First-principles data

the gas-phase dissociative ionization e⁻ + MoO2Cl2(SMe2) → MoO2Cl2 + Me2S⁺ + 2 e⁻ was studied in B2GP-PLYP-D3(BJ)//ωB97X-D3(BJ) (remark: not checked against measurements), where its 0 K thermochemical limit for the reaction equals 9.21 eV.
Within CCSD(T)//ωB97X-D3(BJ), the gas-phase dissociative ionization e⁻ + Ti(vinyl)Cl3 → Ti(vinyl)Cl2⁺ + Cl + 2 e⁻ (remark: not checked against measurements; some of this molecule's thresholds have a large triples correction) is found to have a 0 K thermochemical limit for the reaction of 11.91 eV.
Within PBE0-D3(BJ)//ωB97X-D3(BJ), the electron-induced ion-pair dissociation of gaseous Fe(CO)<sub>3</sub>(OH<sub>2</sub>) into H<sub>2</sub>O⁺ and Fe(CO)<sub>3</sub>⁻ (remark: not checked against measurements; a ground state's spin is unsure) is found to have a 0 K thermochemical limit for the reaction of 11.58 eV.
Within B2GP-PLYP-D3(BJ)//ωB97X-D3(BJ), dissociative electron attachment to gas-phase LaCl<sub>3</sub>(PH<sub>3</sub>) yielding Cl⁻ and LaCl<sub>2</sub>(PH<sub>3</sub>) (remark: not checked against measurements) is found to have a 0 K thermochemical limit for the reaction of 2.03 eV.
Within ωB97M-V//ωB97X-D3(BJ), the gas-phase dissociative electron attachment e⁻ + MoCp2Br2 → MoCp2Br + Br⁻ (remark: not checked against measurements) is found to have a 0 K thermochemical limit for the reaction of -0.96 eV.
Within r2SCAN-D4//ωB97X-D3(BJ), the gas-phase dissociative ionization e⁻ + guan → (CH3)2CHNCNCH(CH3)2 + NMe2⁺ + 2 e⁻ (parent molecule: the neutral radical of the N,N'-diisopropyl-2-dimethylamidoguanidinato ligand) (remark: not checked against measurements; a ground state's spin is unsure; the ion is taken intact, though it has a lower isomer) is found to have a 0 K thermochemical limit for the reaction of 9.28 eV.
the gas-phase dissociative ionization e⁻ + NbO(OMe) → NbO⁺ + OCH3 + 2 e⁻ was studied in ωB97M-V//ωB97X-D3(BJ) (remark: not checked against measurements), where its 0 K thermochemical limit for the reaction equals 11.15 eV.
Within CCSD(T)//ωB97X-D3(BJ), dissociative electron ionisation of an isolated RuH<sub>2</sub>Cl molecule into RuHCl⁺, atomic hydrogen and 2 outgoing electrons (remark: not checked against measurements; a species has a lower, rearranged form) is found to have a 0 K thermochemical limit for the reaction of 10.99 eV.
Within PBE0-D3(BJ)//ωB97X-D3(BJ), the gas-phase dissociative ionization e⁻ + ZrF3(NMe2) → ZrF3⁺ + NMe2 + 2 e⁻ (remark: not checked against measurements) is found to have a 0 K thermochemical limit for the reaction of 11.67 eV.
Within CCSD(T)//ωB97X-D3(BJ), the gas-phase dissociative ionization e⁻ + Ti(NH2)2(NMe2) → Ti(NH2)2 + NMe2⁺ + 2 e⁻ (remark: not checked against measurements; a ground state's spin is unsure; the ion is taken intact, though it has a lower isomer) is found to have a 0 K thermochemical limit for the reaction of 12.80 eV.
the gas-phase dissociative electron attachment e⁻ + CaI → Ca + I⁻ was studied in r2SCAN-D4//ωB97X-D3(BJ) (remark: not checked against measurements), where its 0 K thermochemical limit for the reaction equals 0.18 eV.
dissociative electron ionisation of an isolated NbOCl molecule into NbCl⁺, atomic oxygen and 2 outgoing electrons was studied in ωB97M-V//ωB97X-D3(BJ) (remark: not checked against measurements), where its 0 K thermochemical limit for the reaction equals 14.58 eV.